First-principles data

Q: What does optB88-vdW//rev-vdW-DF2 give for N2O* → NO* + N* on Mo(110) precovered with 4.5 N(CH3)2/nm² (A = 1.12 nm²) (remark: the same calculation in rev-vdW-DF2 missed its lab check on clean surfaces' barriers; an adsorbed state may be short-lived; it may split as it lands; the layer rearranges into a higher form than its reference, and a lower one may exist; no saddle, as the path falls straight to the products)?
A: The energy of the proposed path's top above the adsorbed reactant is 0.14 eV.